La1 Sb2 (P21/c), (010)-oriented surface, film thickness 7.3 Å by DFT (PBEsol) → mean NN distance 2.950 Å, vertical distance between the film's topmost and bottommost nuclei 5.248 Å, shortest interatomic distance 2.805 Å